First-principles data

RPBE//rev-vdW-DF2 predicts that adsorbed NH2NH on Ru(10-15) bearing 0.6 preadsorbed 4-isopropyltoluene (p-cymene) molecules per nm² (1.69 nm² cell, cymene: p-cymene) (remark: the same calculation in rev-vdW-DF2 missed its lab check on clean surfaces; the search may have missed a lower arrangement of the layer; the clean surface was searched harder than the layer; the clean surface's cell may differ in width) has a change in adsorption energy from the clean surface (positive if weaker) of 0.49 eV.
r²SCAN+rVV10//rev-vdW-DF2 gives HCOOH adsorbed on Mo(110) with an O precoverage of 6.2 nm⁻² (1.12 nm² cell) (remark: the same calculation in rev-vdW-DF2 missed its lab check on clean surfaces) a change in adsorption energy from the clean surface (positive if weaker) of 0.40 eV.